* Cl segregated to the Σ3 (112)[1-10] coherent twin STGB in body-centred cubic W, substituted for W, areal solute concentration 2.71 atoms/nm²: LAK + Landauer transport (remark: the same calculation in r2SCAN missed its lab check on pure metals' clean boundaries; may not be converged) added area-specific resistance vs. the undoped boundary 0.61 fΩ m², resistance–area product (RA) 1.71 fΩ m², electron reflection coefficient R (mean) 55.6 %, Landauer conductance divided by cross-sectional area 0.3248 ×10¹⁵ S/m²
* 2H-AlN, Sc atom occupying an Al lattice site complexed with the N self-interstitial, charge +1, spin 1, about Cs symmetry, nucleus: N with 1 N at 1.26 Å, 2 Al at 1.91 Å and 1 Sc at 2.44 Å, part of the defect, 1.26 Å from the atom with the most spin: HSE06 hybrid DFT p-projected spin magnetization within the atom's PAW sphere 0.458 electrons
* Co(CH2CHCH2)(CO)3* → Co(CO)3* + CH2CHCH2* on Co(0001): harmonic transition-state theory on optB88-vdW//rev-vdW-DF2 (remark: the same calculation in rev-vdW-DF2 missed its lab check on barriers; it probably has a faster way to split) log10 of the reactive sticking probability at 300 °C 0.0
* substitutional Co on Al sites at the Σ5 (310)[001] STGB in L1₂ Al3Sc, 0.95 solute atoms/nm²: LAK + Landauer transport (remark: the same calculation in r2SCAN missed its lab check on pure metals' clean boundaries; may not be converged) added area-specific resistance vs. the undoped boundary 0.040 fΩ m², resistance–area product (RA) 1.85 fΩ m², electron reflection coefficient R (mean) 51.7 %, Landauer conductance divided by cross-sectional area 0.2790 ×10¹⁵ S/m²
* Cu(100) (clean surface), N atom (in C6H18N3Sn; bonded to 2 C and Sn; one of 2 alike) of reacted Sn(NMe2)4 (split into C6H18N3Sn (on Cu) and C2H6N (on Cu)), θ = 0.99 nm⁻²: r²SCAN+rVV10 (remark: other products may be lower) shortest N-C bond distance 1.44 Å, largest bond length d(N–C) 1.45 Å, N-Sn bond distance 2.06 Å, z − z(top heavy atom of the adsorbate-free surface) 3.7 Å
* interstitial oxygen near the interface of amorphous Al2O3 on (-201) β-Ga2O3, 4.2 Å into the β-Ga2O3 from interface 1, bonded to 2 O at charge +2, bonded to 3 Ga at charge -2: HSE06 hybrid DFT (remark: one site in one model; not converged with the cell's size; this method missed its lab check) defect transition energy (0/-2) measured upward from the top of the β-Ga2O3 valence band 3.13 eV, transition level below conduction band of β-Ga2O3 (0/-2) 1.07 eV, E(0/-2) − E_V, with E_V of amorphous Al2O3 2.43 eV, CTL (0/-2) depth below the a-Al2O3 CBM 3.00 eV
* rocksalt MgO with 2 substitutional B_Mg and 1 V_Mg per 16 f.u., lowest arrangement found, stress-free, space group Fmm2, pseudocubic axes a ≤ b ≤ c, single domain at 0 K and fixed strain: DFT-LDA (remark: the same calculation in r2SCAN+rVV10 missed its lab check; r2SCAN+rVV10 misses the rise in permittivity seen in real (Be,Mg)O films) mean zero-frequency dielectric permittivity ε(0) 9.29, ε_s along a 8.35, static permittivity ε_b 8.35, static permittivity ε_c 11.2
* amorphous HfO2 with a surface OH density of 6.7 nm⁻², band of the Hf-O stretch of OH bonded to Hf (2 modes per cell), 1.2 nm² surface cell: rev-vdW-DF2 (remark: one small patch, and a learned potential made the glass) mean length of the bonds involved in the stretch 2.026 Å
* Nb_Mo+F_S complex, two substituents on neighbouring sites, in isolated free-standing monolayer 2H-MoS2: dielectric-dependent range-separated hybrid r²SCAN (remark: such values missed their lab check) (1-/0) CTL above the VBM 2.36 eV, (1-/0) CTL below the CBM 0.40 eV, Fermi-level position of the 0/-1 charge-state transition, with the vacuum level as zero -4.30 eV
* monoclinic Ga2O3, K atom occupying a Ga lattice site, charge -1, spin 1/2, on the Ga site with 6 O at a mean 2.00 Å, about C1 symmetry, nucleus: Ga with 6 O at 1.93 to 2.08 Å, 3.26 Å from the atom with the most spin: PBEsol on HSE06 geometries (remark: this charge is never the stable one) ⁶⁹Ga quadrupolar coupling constant C_Q 9.74 MHz, net unpaired spin inside the atomic Voronoi polyhedron -0.001 electrons
* alpha-Al2O3 [R-3c, no. 167], Mg atom occupying an Al lattice site, total magnetic moment 2 μB for q = +1 and 1 μB for q = 0: HSE06 + one-dimensional multiphonon theory (remark: the carrier changes its orbital on the way; from an extrapolated curve; such values missed their lab check badly, and real capture can be far faster) direct multiphonon-emission cross section for valence-band hole capture at 300 K, q = 0 4.4e-18 cm², direct multiphonon-emission cross section for valence-band hole capture at 150 K, q = 0 1.3e-18 cm², direct multiphonon-emission cross section for valence-band hole capture at 450 K, q = 0 1.3e-17 cm², hole capture coefficient C_p at 300 K by direct multiphonon capture, initial charge state 0 3.5e-11 cm³/s, activation energy of the hole capture cross section near 300 K for charge state 0 0.07 eV
* amorphous HfF4 (a-HfF4), ligand transfer F* + Ga(CH3)3 → CH3* + GaF(CH3)2, which hands CH3 to a top Hf atom (originally bonded to 6 F), 1.39 nm² supercell: r²SCAN+rVV10 (remark: one site of one small amorphous model) bond distance of the new C–Hf bond in the final state 2.17 Å
* a Ge dangling bond (backed by two Ge and one Si) near the interface of SiO2 on relaxed Si0.25Ge0.75(001), 0.5 Å into the Si0.25Ge0.75 from interface 2, total charge 0, reaction: Ge-H + HF → Ge-F + H2: r2SCAN meta-GGA (remark: one path at one site in one model; not checked against measurements) energy of the reaction's starting structure, taking the isolated uncharged passivated site plus HF in vacuum as zero -0.18 eV, transition-state energy E_TS referenced to the isolated neutral passivated dangling bond and HF(g) 1.40 eV, reaction energy for infinitely separated reactants and products -0.33 eV
* the aqueous cleavage of the Ge-Si bond of Ge(SiH3)(OH)2-SiH3 (a cluster model of SiGe) by OH⁻, 6 further explicit waters, etchant at 1 mol/L, associative path: PBE0-D3(BJ)/SMD//B3LYP-D4 (remark: this method missed its lab check) G_rel of the product complex (25 °C, reference: infinitely separated reactants) -15.9 kJ/mol
* one Sc atom on unsupported monolayer h-BN with a hole formed by removing one N and its three neighbours, its 6 rim atoms each bonded to one H: rev-vdW-DF2 on r²SCAN+rVV10 geometries (remark: the same calculation in r2SCAN+rVV10 missed its lab check) E_TS (through-sheet penetration, free atom = 0) 0.15 eV, transition-state energy for passing through the sheet, relative to an adatom on the pristine sheet 0.69 eV
* gaseous PbO, name: lead monoxide: binary-encounter-Bethe (BEB) theory on G0W0 levels//ωB97X-D3(BJ) (remark: not checked against measurements; too low, as an outer core shell is left out) total ionization cross section at an incident electron energy of 70 eV 6.39 Å², total ionization cross section at an incident electron energy of 100 eV 6.09 Å², total ionization cross section at an incident electron energy of 200 eV 4.73 Å², total ionization cross section at an incident electron energy of 500 eV 2.74 Å², total ionization cross section at an incident electron energy of 1000 eV 1.65 Å²